Computed values

At the DFT-r2SCAN level, Mn4Fe7RhSi4 (space group P-43m, No. 215) (remark: doubtful) shows a density of states N(E) averaged over approximately EF ± 0.4 eV of 0.657 states/eV per atom, a spin polarisation of the electronic states near the Fermi level of 86.23 % and a highest spin magnetic moment among all atomic sites of 2.872 μ_B.
At the HISS level, the (10-11) face of SrAg2Te2 (space group P-3m1, No. 164) (3.5 Å film) shows a conduction band minimum below the vacuum level of 2.7 eV.
According to DFT-r2SCAN, LaAuN (space group P4/nmm, No. 129) has a ΔEf of -1.1 eV/atom.
At the DFT-r2SCAN level, Cd at the In position in antiperovskite Sc3InN (space group Pm-3m, No. 221) (1 in 7) shows a cell parameter a of 4.454 angstrom, a mean dopant-site bond length (CN = 12) of 3.141 angstrom and a relative change in volume per atom of -0.036 %.
According to DFT-r2SCAN, Gd at the Mo position in Cr3Si-type Mo3Si (1 in 24) has a density of states N(E) averaged over approximately EF ± 0.4 eV of 0.468 states/eV per atom, a spin polarisation of the electronic states near the Fermi level of -1.51 %, a total spin magnetic moment of the cell of 6.917 μ_B and a highest spin magnetic moment among all atomic sites of 6.964 μ_B.
According to GFN1-xTB (tight binding), a neutral Si vacancy (site 3 of 7) in SnSi13 (space group I-4m2) (28-atom cell) has a computed energy gap between occupied and unoccupied states of 0.000 eV.
According to DFT (LDA), BiSbSSe2 (space group Pm, No. 6) has an arithmetic mean of the Voigt and Reuss shear moduli of 29.15 GPa, an isotropic Young's modulus in the Voigt–Reuss–Hill (VRH) scheme of 72.53 GPa, a highest phonon frequency at q = 0 for the cell used in the calculation of 243.8 cm^-1 and a Voigt-Reuss-Hill Poisson ratio ν_VRH of 0.244.
At the DFT-r2SCAN level, Si at the O position (site 3 of 5) in monoclinic Y2O3 (space group C2/m, No. 12) (1 in 27) shows a total spin magnetic moment of the cell of 2 μ_B and a highest spin magnetic moment among all atomic sites of 0.796 μ_B.
According to DFT-r2SCAN, Ca at the Cd position in cinnabar-phase CdTe (16.7% Ca) has a cell parameter a of 4.530 angstrom, a c lattice constant of 10.64 angstrom, a mean dopant-site bond length (CN = 4) of 3.178 angstrom and a relative change in volume per atom of 0.825 %.
According to DFT-PBEsol, In at the Cd position in CdZn2Se3 (space group P3m1, No. 156) (1 in 4) has a computed largest gap near EF of 0.610 eV and a computed energy gap between occupied and unoccupied states of 0.000 eV.
According to MACE-MPA-0 (machine-learned potential), BiSbAs2Se2 (space group C2/m, No. 12) (remark: doubtful: it includes the strain energy of another functional's geometry) has a ΔEf of -0.1 eV/atom.
According to r2SCAN+D3(BJ), a 2D sheet of SnGeSe4 (space group C2/c, No. 15) (1 layer) has a cleaving energy of 0.3 J/m2.
At the HSEsol level, LiSrBi (space group Pnma, No. 62) shows a computed minimum direct energy gap of 1.056 eV.
At the DFT-PBEsol level, the (100) face of In2Ga2S3Se3 (space group C2, No. 5) (19.0 Å film) shows an ionisation energy of 5.8 eV.
According to DFT-r2SCAN, a neutral vacancy on the Al sublattice (next to 1 P and 3 Sb) in GaAl4PSb4 (space group Cm, No. 8) (30-atom cell, from the pure elements) (remark: doubtful) has an E_f of 3.4 eV.
At the mBEEF level, Bi at the Nb position (site 1 of 2) in HfZrNb2N4 (space group P3m1, No. 156) (1 in 8) (remark: doubtful: it includes the strain energy of another functional's geometry) shows a ΔE_sub of 6.5 eV.
According to DFT-r2SCAN, a neutral vacancy on the O sublattice (5-fold site) in K3Mn2O8 (space group R-3m, No. 166) (26-atom cell, from the pure elements) has an E_f of 1.3 eV.
According to DFT-PBEsol, a neutral Se-on-S antisite in Be2Zn4SSe5 (space group P3m1) (48-atom cell, from the pure elements) has an E_f of 0.4 eV.
According to SevenNet-l3i5 (machine-learned potential), CdSn5S6 (space group C2/m) has a ΔEf of -0.4 eV/atom.
At the DFT (LDA) level, a neutral Pb vacancy in Ba3ScPb2O9 (space group P-3m1) (30-atom cell, from the pure elements) (remark: doubtful: it includes the strain energy of another functional's geometry) shows an E_f of 8.9 eV.
At the MS0 level, neutral antisite Ti on the W sublattice in HfTiWGe6 (space group P2, No. 3) (36-atom cell) shows a density of states N(E) averaged over approximately EF ± 0.4 eV of 0.316 states/eV per atom.
According to DFT-r2SCAN, Ga8P5As3 (space group R3m, No. 160) has a cell parameter a of 3.911 angstrom and a c lattice constant of 76.68 angstrom.
At the SCAN level, a neutral B interstitial defect in IrIn5 (space group I4/mcm, No. 140) (24-atom cell) shows a density of states N(E) averaged over approximately EF ± 0.4 eV of 0.254 states/eV per atom.
According to HSEsol, the (110) face of Pt2Ni3 (space group I4/mmm, No. 139) (3.8 Å film) has a computed electronic band gap of 0.0 eV.
At the optPBE-vdW level, a neutral vacancy on the Y sublattice in LaYRu4 (space group F-43m, No. 216) (24-atom cell) shows a density of states N(E) averaged over approximately EF ± 0.4 eV of 1.301 states/eV per atom.
At the TM level, a (110)-oriented film of Nb4VC5 (about 9 Å thick ({321} on the underlying cubic axes), with Cr for the outermost Nb) shows a WF of 4.4 eV.
According to DFT-PBEsol, a neutral C interstitial defect in VNi2Si3 (space group P-4m2, No. 115) (24-atom cell) has a density of states N(E) averaged over approximately EF ± 0.4 eV of 0.543 states/eV per atom.
According to DFT-r2SCAN, neutral antisite Ir on the Ga sublattice (next to 6 Ga and 8 Ir) in HfIr6Ga5 (space group Immm, No. 71) (24-atom cell) has a density of states N(E) averaged over approximately EF ± 0.4 eV of 0.318 states/eV per atom.
According to DFT-r2SCAN, Te at the Bi position in In3Bi3Se8 (space group R-3m, No. 166) (1 in 6) has a cell parameter a of 8.487 angstrom, a c lattice constant of 20.44 angstrom, a mean dopant-site bond length (CN = 6) of 3.021 angstrom and a relative change in volume per atom of -0.413 %.
At the DFT-r2SCAN level, Pb at the Mg position in Ca2MgPt4Al3 (space group P-4m2, No. 115) (1 in 4) shows a cell parameter a of 4.298 angstrom, a c lattice constant of 10.44 angstrom, a mean dopant-site bond length (CN = 8) of 2.894 angstrom and a relative change in volume per atom of 2.284 %.
According to EAM (force field), CoCu7Pd (space group Imm2, No. 44) has a bulk modulus B0 of 126 GPa.
According to DFT-PBEsol, the (001) face of LaTaO4 (space group I4_1/a, No. 88) (11.5 Å film) has a computed minimum direct energy gap of 4.286 eV.